Relaxed structures from a DFT study of interstitial vanadium (V, which isn't a vacancy) in SiGe (F-43m); an ordered alloy

They can include metastable forms, forms that only their symmetry keeps from distorting, and reference structures, such as a clean host or a free molecule. Many lattices were held, and may come from another functional. Learned potentials proposed many of the starting structures, and made any amorphous part.

A supercell with the defect (108 Ge, 108 Si and 1 V atoms, net moment 1 μB), relaxed in HSE06:
217
Lattice="-0.0001 0 -16.6403 16.6402 0 0.0001 0 -16.6402 0" pbc="T T T"
Ge 8.319 -13.874 -16.636
Ge 13.87 -13.869 -16.622
Ge 0.01 -11.09 -16.638
Ge 11.07 -11.074 -16.631
Ge 8.269 -8.267 -16.589
Ge 13.873 -8.32 -16.636
Ge 5.532 -5.532 -16.638
Ge 11.09 -0.009 -16.637
Si 1.384 -15.251 -15.255
Si 6.932 -15.258 -15.252
Si 12.466 -15.255 -15.251
Si 4.161 -12.481 -15.253
Si 9.7 -12.482 -15.261
Si 15.257 -12.465 -15.25
Si 1.392 -9.706 -15.251
Si 12.482 -9.703 -15.261
Si 4.158 -6.932 -15.252
Si 15.257 -6.933 -15.252
Si 1.385 -4.158 -15.254
Si 6.932 -4.158 -15.252
Si 12.481 -4.162 -15.254
Si 4.158 -1.385 -15.254
Si 9.706 -1.393 -15.251
Si 15.251 -1.384 -15.255
Si 6.915 -9.712 -15.234
Si 9.714 -6.914 -15.233
Ge 2.771 -16.638 -13.868
Ge 13.864 -16.638 -13.868
Ge 5.546 -13.869 -13.867
Ge 11.087 -13.862 -13.867
Ge 16.638 -13.864 -13.868
Ge 2.776 -11.094 -13.866
Ge 8.321 -11.095 -13.865
Ge 13.863 -11.088 -13.867
Ge 0.002 -8.322 -13.865
Ge 5.532 -8.317 -13.852
Ge 11.096 -8.322 -13.865
Ge 2.771 -5.545 -13.866
Ge 8.317 -5.531 -13.852
Ge 13.869 -5.547 -13.868
Ge 5.545 -2.771 -13.865
Ge 11.093 -2.777 -13.867
Ge 16.638 -2.771 -13.868
Ge 8.321 -0.002 -13.865
Si 4.159 -15.253 -12.481
Si 9.705 -15.252 -12.48
Si 15.252 -15.253 -12.482
Si 1.388 -12.479 -12.483
Si 6.932 -12.481 -12.481
Si 12.479 -12.479 -12.482
Si 4.151 -9.707 -12.471
Si 9.707 -9.707 -12.481
Si 15.252 -9.705 -12.48
Si 1.385 -6.933 -12.479
Si 6.932 -6.932 -12.478
Si 12.481 -6.933 -12.481
Si 4.159 -4.159 -12.479
Si 9.707 -4.151 -12.47
Si 15.253 -4.16 -12.481
Si 1.386 -1.386 -12.481
Si 6.933 -1.385 -12.478
Si 12.479 -1.388 -12.484
Ge 5.546 -16.638 -11.092
Ge 2.773 -13.867 -11.096
Ge 8.318 -13.865 -11.092
Ge 13.868 -13.867 -11.097
Ge 0.002 -11.093 -11.097
Ge 5.546 -11.094 -11.096
Ge 11.094 -11.093 -11.096
Ge 2.766 -8.319 -11.086
Ge 8.319 -8.319 -11.096
Ge 13.866 -8.319 -11.092
Ge 5.545 -5.545 -11.091
Ge 11.094 -5.546 -11.096
Ge 16.638 -5.546 -11.092
Ge 2.772 -2.772 -11.093
Ge 8.319 -2.765 -11.084
Ge 13.866 -2.773 -11.096
Ge 0 0 -11.096
Ge 11.093 -0.002 -11.098
Si 1.388 -15.254 -9.709
Si 6.934 -15.252 -9.705
Si 12.482 -15.26 -9.716
Si 4.16 -12.479 -9.71
Si 9.709 -12.481 -9.708
Si 15.26 -12.482 -9.716
Si 1.382 -9.707 -9.702
Si 6.931 -9.706 -9.713
Si 12.481 -9.709 -9.707
Si 4.159 -6.933 -9.705
Si 9.706 -6.931 -9.712
Si 15.252 -6.934 -9.705
Si 1.386 -4.16 -9.707
Si 6.933 -4.159 -9.704
Si 12.479 -4.161 -9.71
Si 4.16 -1.386 -9.707
Si 9.708 -1.381 -9.701
Si 15.254 -1.388 -9.709
Ge 8.321 -16.632 -8.312
Ge 0.004 -13.867 -8.325
Ge 5.545 -13.865 -8.322
Ge 11.1 -13.873 -8.331
Ge 2.778 -11.093 -8.323
Ge 8.319 -11.091 -8.33
Ge 13.874 -11.099 -8.33
Ge 5.547 -8.322 -8.322
Ge 11.091 -8.319 -8.329
Ge 16.633 -8.32 -8.314
Ge 2.772 -5.546 -8.318
Ge 8.322 -5.547 -8.321
Ge 13.865 -5.545 -8.322
Ge 0 -2.775 -8.321
Ge 5.547 -2.772 -8.318
Ge 11.093 -2.778 -8.323
Ge 2.775 0 -8.321
Ge 13.867 -0.004 -8.324
Si 4.161 -15.253 -6.933
Si 15.261 -15.262 -6.941
Si 9.716 -15.247 -6.929
Si 1.395 -12.481 -6.941
Si 6.928 -12.466 -6.941
Si 12.5 -12.499 -6.95
Si 4.161 -9.705 -6.932
Si 9.698 -9.699 -6.945
Si 15.249 -9.714 -6.929
Si 1.385 -6.934 -6.931
Si 6.934 -6.935 -6.936
Si 12.466 -6.927 -6.941
Si 4.161 -4.161 -6.932
Si 9.706 -4.162 -6.931
Si 15.253 -4.161 -6.933
Si 1.389 -1.389 -6.934
Si 6.935 -1.384 -6.931
Si 12.482 -1.395 -6.94
Ge 8.298 -13.87 -5.553
Ge 13.88 -13.88 -5.559
Ge 0.009 -11.099 -5.555
Ge 11.102 -11.1 -5.628
Ge 8.32 -8.322 -5.55
Ge 13.873 -8.295 -5.554
Ge 11.099 -0.009 -5.554
Ge 2.776 -13.866 -5.548
Ge 5.548 -11.09 -5.543
Ge 2.771 -8.32 -5.546
Ge 11.089 -5.55 -5.541
Ge 0 -5.546 -5.544
Ge 5.548 -5.548 -5.548
Ge 2.775 -2.774 -5.546
Ge 8.32 -2.771 -5.545
Ge 13.866 -2.777 -5.548
Ge 0.004 -0.004 -5.547
Ge 5.548 0.002 -5.544
Si 1.393 -15.257 -4.162
Si 12.496 -15.267 -4.179
Si 4.162 -12.479 -4.159
Si 9.726 -12.514 -4.192
Si 15.266 -12.496 -4.179
Si 1.387 -9.709 -4.161
Si 6.947 -9.707 -4.16
Si 12.518 -9.729 -4.197
Si 9.707 -6.951 -4.159
Si 4.162 -6.935 -4.161
Si 1.389 -4.161 -4.159
Si 6.935 -4.162 -4.161
Si 12.479 -4.163 -4.159
Si 4.162 -1.388 -4.159
Si 9.709 -1.386 -4.16
Si 15.257 -1.393 -4.162
Si 6.929 -15.257 -4.145
Si 15.259 -6.928 -4.145
Ge 11.096 -13.952 -2.778
Ge 0.006 -13.869 -2.781
Ge 5.547 -13.861 -2.765
Ge 2.776 -11.093 -2.773
V 11.104 -11.106 -2.782
Ge 13.949 -11.096 -2.779
Ge 0.009 -8.319 -2.77
Ge 5.548 -8.325 -2.777
Ge 11.077 -8.329 -2.75
Ge 2.776 -5.547 -2.774
Ge 8.326 -5.55 -2.777
Ge 13.86 -5.55 -2.765
Ge 0.001 -2.778 -2.773
Ge 5.547 -2.777 -2.774
Ge 11.093 -2.776 -2.773
Ge 2.776 -0.001 -2.773
Ge 8.318 -0.009 -2.77
Ge 13.87 -0.006 -2.78
Ge 8.32 -11.078 -2.749
Si 4.16 -15.252 -1.384
Si 9.695 -15.267 -1.375
Si 15.248 -15.247 -1.398
Si 1.387 -12.48 -1.389
Si 6.945 -12.483 -1.378
Si 12.508 -12.509 -1.404
Si 4.162 -9.707 -1.387
Si 15.266 -9.697 -1.375
Si 1.392 -6.931 -1.386
Si 6.914 -6.915 -1.395
Si 12.481 -6.949 -1.381
Si 4.152 -4.152 -1.388
Si 9.707 -4.162 -1.387
Si 15.251 -4.161 -1.384
Si 1.381 -1.382 -1.388
Si 6.93 -1.393 -1.386
Si 12.48 -1.386 -1.389
Si 9.642 -9.648 -1.316
Ge 16.632 -16.632 -0.003
Ge 2.772 -13.865 0.001
Ge 5.547 -11.096 -0.001
Ge 2.776 -8.319 0.001
Ge 0.002 -5.547 -0.001
Ge 11.096 -5.548 -0.003
Ge 2.766 -2.766 0
Ge 8.319 -2.776 0.001
Ge 13.865 -2.772 0.001
Ge 5.546 -0.002 -0.001

A supercell with the defect (108 Ge, 108 Si and 1 V atoms, net moment 5 μB), relaxed in HSE06:
217
Lattice="-0.0001 0 -16.6403 16.6402 0 0.0001 0 -16.6402 0" pbc="T T T"
Ge 13.915 -13.915 -16.59
Ge 11.092 -11.092 -16.617
Ge 8.27 -8.271 -16.588
Ge 5.534 -5.535 -16.636
Si 1.39 -15.255 -15.253
Si 6.932 -15.255 -15.252
Si 4.158 -12.48 -15.254
Si 9.697 -12.487 -15.255
Si 1.389 -9.707 -15.254
Si 12.489 -9.699 -15.255
Si 4.156 -6.932 -15.252
Si 15.255 -6.932 -15.252
Si 1.387 -4.16 -15.254
Si 6.932 -4.157 -15.252
Si 12.48 -4.159 -15.255
Si 4.16 -1.387 -15.254
Si 9.706 -1.387 -15.255
Si 15.255 -1.39 -15.253
Si 12.475 -15.27 -15.236
Si 15.269 -12.474 -15.236
Si 6.917 -9.711 -15.235
Si 9.71 -6.916 -15.235
Ge 0.012 -13.869 -13.857
Ge 5.546 -13.864 -13.867
Ge 11.095 -13.864 -13.866
Ge 2.773 -11.093 -13.867
Ge 8.321 -11.091 -13.865
Ge 13.865 -11.095 -13.865
Ge 0.001 -8.322 -13.867
Ge 5.533 -8.318 -13.854
Ge 11.091 -8.322 -13.865
Ge 2.772 -5.546 -13.866
Ge 8.316 -5.534 -13.854
Ge 13.866 -5.546 -13.867
Ge 0.001 -2.775 -13.867
Ge 5.545 -2.772 -13.866
Ge 11.093 -2.773 -13.868
Ge 2.775 0 -13.867
Ge 8.321 0 -13.867
Ge 13.87 -0.012 -13.856
Si 4.16 -15.253 -12.481
Si 9.706 -15.253 -12.481
Si 15.255 -15.254 -12.479
Si 1.391 -12.479 -12.477
Si 6.934 -12.481 -12.48
Si 12.481 -12.48 -12.479
Si 4.155 -9.708 -12.476
Si 9.706 -9.706 -12.478
Si 15.253 -9.706 -12.481
Si 1.387 -6.934 -12.481
Si 6.932 -6.932 -12.478
Si 12.481 -6.934 -12.481
Si 4.16 -4.16 -12.48
Si 9.708 -4.156 -12.477
Si 15.254 -4.16 -12.48
Si 1.387 -1.387 -12.48
Si 6.933 -1.387 -12.48
Si 12.479 -1.391 -12.477
Ge 2.774 -13.867 -11.093
Ge 8.319 -13.867 -11.093
Ge 13.867 -13.867 -11.094
Ge 0 -11.093 -11.094
Ge 5.547 -11.093 -11.093
Ge 11.093 -11.093 -11.093
Ge 2.773 -8.32 -11.093
Ge 8.319 -8.32 -11.093
Ge 13.868 -8.319 -11.093
Ge 0.001 -5.546 -11.095
Ge 5.545 -5.546 -11.091
Ge 11.094 -5.546 -11.093
Ge 2.773 -2.773 -11.093
Ge 8.319 -2.774 -11.093
Ge 13.868 -2.773 -11.093
Ge 0.001 0 -11.092
Ge 5.545 0 -11.095
Ge 11.093 0 -11.094
Si 1.387 -15.253 -9.706
Si 6.932 -15.255 -9.708
Si 12.481 -15.253 -9.706
Si 4.156 -12.48 -9.71
Si 9.706 -12.481 -9.708
Si 15.253 -12.481 -9.707
Si 1.391 -9.708 -9.711
Si 6.934 -9.706 -9.706
Si 12.481 -9.706 -9.708
Si 4.16 -6.934 -9.706
Si 9.706 -6.934 -9.706
Si 15.256 -6.933 -9.709
Si 1.387 -4.16 -9.707
Si 6.933 -4.16 -9.706
Si 12.48 -4.156 -9.71
Si 4.16 -1.387 -9.707
Si 9.708 -1.391 -9.71
Si 15.254 -1.387 -9.706
Ge 0.001 -13.864 -8.32
Ge 5.534 -13.87 -8.331
Ge 11.091 -13.865 -8.321
Ge 2.774 -11.094 -8.32
Ge 8.322 -11.096 -8.322
Ge 13.866 -11.092 -8.322
Ge 0.015 -8.318 -8.332
Ge 5.547 -8.323 -8.319
Ge 11.096 -8.322 -8.321
Ge 2.775 -5.546 -8.32
Ge 8.321 -5.547 -8.319
Ge 13.872 -5.535 -8.331
Ge 0.002 -2.772 -8.32
Ge 5.545 -2.776 -8.32
Ge 11.094 -2.774 -8.319
Ge 2.772 -0.001 -8.32
Ge 8.317 -0.014 -8.332
Ge 13.866 0 -8.32
Si 9.71 -15.271 -6.952
Si 6.918 -12.476 -6.951
Si 15.27 -9.712 -6.952
Si 12.477 -6.917 -6.951
Si 4.156 -15.255 -6.934
Si 15.255 -15.255 -6.935
Si 1.389 -12.48 -6.933
Si 12.49 -12.488 -6.933
Si 4.159 -9.708 -6.933
Si 9.698 -9.699 -6.932
Si 1.391 -6.932 -6.934
Si 6.932 -6.932 -6.935
Si 4.16 -4.161 -6.933
Si 9.707 -4.16 -6.932
Si 15.256 -4.157 -6.934
Si 1.387 -1.387 -6.933
Si 6.932 -1.39 -6.934
Si 12.48 -1.388 -6.932
Ge 8.271 -13.917 -5.598
Ge 11.095 -11.093 -5.572
Ge 13.917 -8.271 -5.599
Ge 2.774 -13.867 -5.546
Ge 13.871 -13.869 -5.547
Ge 0.002 -11.092 -5.545
Ge 5.545 -11.095 -5.545
Ge 2.774 -8.32 -5.546
Ge 8.317 -8.318 -5.546
Ge 0.014 -5.535 -5.549
Ge 5.547 -5.547 -5.544
Ge 11.095 -5.545 -5.544
Ge 2.773 -2.774 -5.546
Ge 8.319 -2.774 -5.546
Ge 13.868 -2.775 -5.546
Ge 0.001 0 -5.544
Ge 5.533 -0.013 -5.549
Ge 11.092 -0.002 -5.545
Si 1.389 -15.253 -4.16
Si 6.918 -15.269 -4.153
Si 12.489 -15.251 -4.165
Si 4.156 -12.481 -4.16
Si 9.626 -12.548 -4.215
Si 15.253 -12.487 -4.165
Si 1.392 -9.706 -4.16
Si 6.933 -9.699 -4.164
Si 12.56 -9.638 -4.215
Si 4.158 -6.933 -4.159
Si 9.698 -6.935 -4.164
Si 15.269 -6.918 -4.154
Si 1.391 -4.156 -4.159
Si 6.934 -4.16 -4.159
Si 12.481 -4.157 -4.16
Si 4.156 -1.392 -4.159
Si 9.706 -1.39 -4.16
Si 15.253 -1.388 -4.16
Ge 0.003 -13.865 -2.774
Ge 5.544 -13.866 -2.774
Ge 11.092 -13.894 -2.775
Ge 2.774 -11.093 -2.773
Ge 8.286 -11.093 -2.774
V 11.088 -11.088 -2.77
Ge 13.9 -11.092 -2.774
Ge 0.003 -8.321 -2.775
Ge 5.544 -8.321 -2.772
Ge 11.093 -8.291 -2.773
Ge 2.774 -5.546 -2.773
Ge 8.322 -5.545 -2.772
Ge 13.865 -5.545 -2.775
Ge -0.001 -2.773 -2.773
Ge 5.547 -2.774 -2.773
Ge 11.093 -2.774 -2.773
Ge 2.773 -0.001 -2.773
Ge 8.321 -0.002 -2.775
Ge 13.865 -0.002 -2.773
Si 4.158 -15.254 -1.387
Si 9.697 -15.251 -1.383
Si 15.268 -15.268 -1.395
Si 1.391 -12.481 -1.387
Si 6.934 -12.488 -1.382
Si 4.156 -9.706 -1.386
Si 15.253 -9.698 -1.383
Si 1.389 -6.933 -1.388
Si 6.919 -6.918 -1.393
Si 12.49 -6.935 -1.382
Si 4.157 -4.156 -1.387
Si 9.706 -4.157 -1.386
Si 15.253 -4.159 -1.387
Si 1.391 -1.391 -1.388
Si 6.934 -1.388 -1.387
Si 12.481 -1.389 -1.387
Si 12.56 -12.547 -1.334
Si 9.625 -9.637 -1.332
Ge 2.773 -13.866 -0.001
Ge 8.316 -13.869 0
Ge 0.002 -11.094 -0.002
Ge 5.544 -11.092 -0.002
Ge 2.774 -8.32 -0.001
Ge 13.871 -8.318 0
Ge 0 -5.547 -0.002
Ge 11.092 -5.546 -0.002
Ge 2.774 -2.774 0
Ge 8.319 -2.774 -0.001
Ge 13.867 -2.773 -0.002
Ge 0.012 -0.011 0.001
Ge 5.546 0 -0.002
Ge 11.095 -0.001 -0.003
